DD-PBE0 run on F_O defect in a-In-Ga-Zn-O with a cation ratio of In:Ga:Zn = 1:1:4, at the oxygen position bound to zinc at 1.87, 1.92 and 1.93 Å and to indium at 2.24 Å before defect formation (remark: a learned potential made the glass; not checked against measurements; one site in one model) finished: reaction energy of filling the O vacancy (negative if favourable) (from ½F2, charge 0 when empty and +1 when filled, Fermi level at the conduction band minimum) = -3.35 eV, reaction energy of filling the O vacancy (negative if favourable) (from ½F2, charge +2 when empty and +1 when filled, Fermi level at the conduction band minimum) = -5.10 eV
hybrid DFT (HSE06) run on N on O's site in amorphous InGaZnO4, at an O site originally bonded to Zn at 1.97 Å, In at 2.06 Å, In at 2.20 Å, In at 2.21 Å (remark: a learned potential made the glass; not checked against measurements, and a related check on crystals missed; one site in one model) finished: reaction energy of filling the O vacancy (negative if favourable) (from ½N2, charge 0 when empty and -1 when filled, Fermi level at the conduction band minimum) = 0.66 eV, reaction energy of filling the O vacancy (negative if favourable) (from ½N2, charge +2 when empty and -1 when filled, Fermi level at the conduction band minimum) = 0.20 eV
hybrid DFT (HSE06) run on N-for-O substitution in amorphous In-Zn oxide with 5 In to every 1 Zn, parent site O, CN = 4: Zn (2.07 Å), In (2.16, 2.19, 2.33 Å) (remark: a learned potential made the glass; not checked against measurements, and a related check on crystals missed; one site in one model) finished: reaction energy of filling the O vacancy (negative if favourable) (from ½N2, charge 0 when empty and -1 when filled, Fermi level at the conduction band minimum) = 0.51 eV, reaction energy of filling the O vacancy (negative if favourable) (from ½N2, charge +2 when empty and -1 when filled, Fermi level at the conduction band minimum) = 2.25 eV
DFT (r2SCAN) run on F on O's site in amorphous In-Ga-Zn oxide (In:Ga:Zn = 4:2:3), at an O site originally bonded to Zn at 2.08 Å, In at 2.11 Å, In at 2.18 Å, In at 2.21 Å (remark: a learned potential made the glass; not checked against measurements; one site in one model) finished: reaction energy of filling the O vacancy (negative if favourable) (from ½F2, charge 0 when empty and +1 when filled, Fermi level at the conduction band minimum) = -5.11 eV, reaction energy of filling the O vacancy (negative if favourable) (from ½F2, charge +2 when empty and +1 when filled, Fermi level at the conduction band minimum) = -4.61 eV
hybrid DFT (HSE06) run on F_O defect in a-In-Ga-Zn-O with a cation ratio of In:Ga:Zn = 1:1:2, parent site O, CN = 4: Zn (1.97 Å), In (2.12, 2.17, 2.30 Å) (remark: a learned potential made the glass; not checked against measurements; one site in one model) finished: reaction energy of filling the O vacancy (negative if favourable) (from ½F2, charge 0 when empty and +1 when filled, Fermi level at the conduction band minimum) = -3.89 eV, reaction energy of filling the O vacancy (negative if favourable) (from ½F2, charge +2 when empty and +1 when filled, Fermi level at the conduction band minimum) = -3.73 eV
HISS run on F_O defect in a-In-Ga-Zn-O with a cation ratio of In:Ga:Zn = 2:1:2, site-averaged (remark: a learned potential made the glass; not checked against measurements; the sites that gave a value needn't be typical) finished: reaction energy of filling the O vacancy (negative if favourable) (from ½F2, charge 0 when empty and +1 when filled, Fermi level at the conduction band minimum) = -4.56 eV
hybrid DFT (HSE06) run on Cl_O defect in a-In-Ga-Zn-O with a cation ratio of In:Ga:Zn = 5:1:6, O site originally coordinated by Ga (1.84 Å) and two In (2.06 and 2.16 Å) (remark: a learned potential made the glass; not checked against measurements; one site in one model) finished: reaction energy of filling the O vacancy (negative if favourable) (from ½Cl2, charge 0 when empty and +1 when filled, Fermi level at the conduction band minimum) = -0.74 eV, reaction energy of filling the O vacancy (negative if favourable) (from ½Cl2, charge +2 when empty and +1 when filled, Fermi level at the conduction band minimum) = -1.46 eV
hybrid DFT (HSE06) run on N-for-O substitution in amorphous Ga-Zn oxide with 1 Ga to every 2 Zn, O site, first coordination shell in the undefected structure: 2 Ga (1.83, 1.85 Å) + 1 Zn (1.99 Å) (remark: a learned potential made the glass; not checked against measurements, and a related check on crystals missed; one site in one model) finished: reaction energy of filling the O vacancy (negative if favourable) (from ½N2, charge 0 when empty and -1 when filled, Fermi level at the conduction band minimum) = -0.61 eV, reaction energy of filling the O vacancy (negative if favourable) (from ½N2, charge +2 when empty and -1 when filled, Fermi level at the conduction band minimum) = -2.19 eV
DD-PBE0 run on N_O defect in a-In-Ga-Zn-O with a cation ratio of In:Ga:Zn = 2:3:1, O site, first coordination shell in the undefected structure: 2 Ga (1.84, 1.87 Å) + 1 In (2.07 Å) (remark: a learned potential made the glass; not checked against measurements, and a related check on crystals missed; one site in one model) finished: reaction energy of filling the O vacancy (negative if favourable) (from ½N2, charge 0 when empty and -1 when filled, Fermi level at the conduction band minimum) = -0.19 eV, reaction energy of filling the O vacancy (negative if favourable) (from ½N2, charge +2 when empty and -1 when filled, Fermi level at the conduction band minimum) = -2.67 eV
DD-PBE0 run on F-for-O substitution in amorphous In-Ga oxide with 1 In to every 5 Ga, O site, first coordination shell in the undefected structure: 2 Ga (1.82, 1.85 Å) + 1 In (2.13 Å) (remark: a learned potential made the glass; not checked against measurements; one site in one model) finished: reaction energy of filling the O vacancy (negative if favourable) (from ½F2, charge 0 when empty and +1 when filled, Fermi level at the conduction band minimum) = -3.55 eV, reaction energy of filling the O vacancy (negative if favourable) (from ½F2, charge +2 when empty and +1 when filled, Fermi level at the conduction band minimum) = -6.39 eV
HSE06 (relaxed in HSE06) run on Cl-for-O substitution in amorphous Ga-Zn oxide with 5 Ga to every 1 Zn, in place of an O atom that had three Ga nearest neighbors at 1.84, 1.92 and 1.96 Å (remark: a learned potential made the glass; not checked against measurements; one site in one model) finished: reaction energy of filling the O vacancy (negative if favourable) (from ½Cl2, charge 0 when empty and +1 when filled, Fermi level at the conduction band minimum) = -1.32 eV, reaction energy of filling the O vacancy (negative if favourable) (from ½Cl2, charge +2 when empty and +1 when filled, Fermi level at the conduction band minimum) = -1.66 eV
DFT (r2SCAN) run on N_O defect in a-In-Ga-Zn-O with a cation ratio of In:Ga:Zn = 1:3:2, in place of an O atom that had three Ga nearest neighbors at 1.85, 1.87 and 1.89 Å (remark: a learned potential made the glass; not checked against measurements, and a related check on crystals missed; one site in one model) finished: reaction energy of filling the O vacancy (negative if favourable) (from ½N2, charge 0 when empty and -1 when filled, Fermi level at the conduction band minimum) = -1.14 eV, reaction energy of filling the O vacancy (negative if favourable) (from ½N2, charge +2 when empty and -1 when filled, Fermi level at the conduction band minimum) = -0.49 eV
DD-PBE0 run on F on O's site in amorphous In-Zn oxide (In:Zn = 1:2), at an O site originally bonded to Zn at 1.95 Å, Zn at 2.03 Å, In at 2.12 Å, In at 2.51 Å (remark: a learned potential made the glass; not checked against measurements; one site in one model) finished: reaction energy of filling the O vacancy (negative if favourable) (from ½F2, charge 0 when empty and +1 when filled, Fermi level at the conduction band minimum) = -4.25 eV, reaction energy of filling the O vacancy (negative if favourable) (from ½F2, charge +2 when empty and +1 when filled, Fermi level at the conduction band minimum) = -4.53 eV
DD-PBE0 run on F_O defect in a-In-Ga-Zn-O with a cation ratio of In:Ga:Zn = 1:2:1, on O site, pre-defect bond distances to Ga/Zn/In = 1.84/1.92/2.10 Å (remark: a learned potential made the glass; not checked against measurements; one site in one model) finished: reaction energy of filling the O vacancy (negative if favourable) (from ½F2, charge 0 when empty and +1 when filled, Fermi level at the conduction band minimum) = -4.06 eV, reaction energy of filling the O vacancy (negative if favourable) (from ½F2, charge +2 when empty and +1 when filled, Fermi level at the conduction band minimum) = -4.96 eV
HSE06 (relaxed in HSE06) run on F-for-O substitution in amorphous In-Ga oxide with 1 In to every 2 Ga, at an O site originally bonded to Ga at 1.79 Å, Ga at 1.83 Å (remark: a learned potential made the glass; not checked against measurements; one site in one model) finished: reaction energy of filling the O vacancy (negative if favourable) (from ½F2, charge 0 when empty and +1 when filled, Fermi level at the conduction band minimum) = -3.29 eV, reaction energy of filling the O vacancy (negative if favourable) (from ½F2, charge +2 when empty and +1 when filled, Fermi level at the conduction band minimum) = -5.79 eV
HSE06 (relaxed in HSE06) run on F_O defect in a-In-Ga-Zn-O with a cation ratio of In:Ga:Zn = 3:1:2, O site with bonds of 1.85 Å to Ga, 2.02 and 2.05 Å to Zn and 2.11 Å to In before substitution (remark: a learned potential made the glass; not checked against measurements; one site in one model) finished: reaction energy of filling the O vacancy (negative if favourable) (from ½F2, charge 0 when empty and +1 when filled, Fermi level at the conduction band minimum) = -3.89 eV, reaction energy of filling the O vacancy (negative if favourable) (from ½F2, charge +2 when empty and +1 when filled, Fermi level at the conduction band minimum) = -3.42 eV